Simulation summary

When an N atom (in C2H6N; bonded to 2 C, and to 2 Ru of the surface) of reacted Sn(NMe2)4 (split into C6H18N3Sn (on Ru) and C2H6N (on Ru)) on bare (0001)-oriented ruthenium surface (coverage = 0.99/nm2) is calculated with r²SCAN ΔSCF on r²SCAN+rVV10 geometries (remark: its lab check passed, but had no case like this; other products may be lower), the N 1s binding energy (referenced to the Fermi level, calibrated to one measured line) is 398.42 eV. We ran PBEsol ΔSCF on r²SCAN+rVV10 geometries on an N atom (in C6H17N3Si; bonded to 2 C and Si) of reacted SiH(NMe2)3 (split into C6H18N3Si (on W) and H (on W)) on bare W(110) (coverage 0.88 per nm²) (remark: its lab check passed, but had no case like this; other products may be lower; the hole is probably overscreened in this small cell) and found that its N 1s binding energy (referenced to the Fermi level, calibrated to one measured line) is 398.66 eV. When a surface N atom (bonded to H and Si, and to Si of the adsorbate; accepting an H bond from N, donating an H bond to N; level with the adsorbate-free surface's top heavy atom) beside the adsorbed product of the step N-SiH(NMe2)2* + NH3 → N-SiH(NH2)(NMe2)* + HNMe2 (earlier: SiH(NMe2)3 binds at N-H and loses NMe2 as HNMe2) on (0001)-oriented β-Si₃N₄ with surface concentrations of 6.0 × 10¹⁴ NH₂/cm² and 6.0 × 10¹⁴ NH/cm² (coverage = 0.67/nm2) is calculated with HSE06 ΔSCF on r²SCAN+rVV10 geometries (remark: its lab check passed, but had no case like this; the product may have lower forms), the binding energy Eb of the nitrogen 1s level with respect to the vacuum level of the surface without adsorbates (calibrated to one measured line) is 401.17 eV and the XPS chemical shift of N 1s from the substrate component is 0.73 eV. We ran RPBE ΔSCF on r²SCAN+rVV10 geometries on an N atom (in C6H18HfN3; bonded to 2 C and Hf) of the adsorbed product of the step Hf(NMe2)4 → Hf(NMe2)3* + NMe2* on bare (111)-oriented rhodium surface (coverage = 1.01/nm2) (remark: its lab check passed, but had no case like this; the product may have lower forms; the hole is probably overscreened in this small cell) and found that its N 1s binding energy (referenced to the Fermi level, calibrated to one measured line) is 397.98 eV. We ran PBEsol ΔSCF on r²SCAN+rVV10 geometries on a surface N atom (bonded to 3 Al, and to Si of the adsorbate; 0.2 Å above the adsorbate-free surface's top heavy atom) beside reacted SiMe4 (split into C3H9Si (on Al and N) and CH3 (on Al)) on bare AlN(10-10) (coverage 1.08 per nm²) (remark: its lab check passed, but had no case like this; other products may be lower) and found that its binding energy Eb of the nitrogen 1s level with respect to the vacuum level of the surface without adsorbates (calibrated to one measured line) is 402.11 eV and its XPS chemical shift of N 1s from the substrate component is 0.76 eV. We ran r²SCAN ΔSCF on r²SCAN+rVV10 geometries on an N atom (in C8H24N4Ta; bonded to 2 C and Ta; N-C 1.45 to 1.46 Å, N-Ta 2.00 Å; one of 2 alike) of the adsorbed product of the step Ta(NMe2)5 → Ta(NMe2)4* + NMe2* on clean surface of InGaZnO₄ in the amorphous phase (coverage = 0.86/nm2) (remark: its lab check passed, but had no case like this; one small patch, and a learned potential made the glass; the product may have lower forms) and found that its binding energy Eb of the nitrogen 1s level with respect to the vacuum level of the surface without adsorbates (calibrated to one measured line) is 403.94 eV. When an N atom (bonded to N and C, and to Hf of the surface) of intact adsorbed benzotriazole on a-HfO₂ with OH coverage of 6.7 nm⁻² (coverage = 0.84/nm2) is calculated with HSE06 ΔSCF on r²SCAN+rVV10 geometries (remark: its lab check passed, but had no case like this; one small patch, and a learned potential made the glass), the binding energy Eb of the nitrogen 1s level with respect to the vacuum level of the surface without adsorbates (calibrated to one measured line) is 404.77 eV. We ran RPBE ΔSCF on r²SCAN+rVV10 geometries on a surface N atom (bonded to 5 Ti, and to Ga of the adsorbate; level with the adsorbate-free surface's top heavy atom) beside intact adsorbed GaMe3 on bare (100) face of TiN (coverage = 0.86/nm2) (remark: its lab check passed, but had no case like this) and found that its N 1s binding energy (referenced to the Fermi level, calibrated to one measured line) is 397.17 eV and its XPS chemical shift of N 1s from the substrate component is -0.05 eV.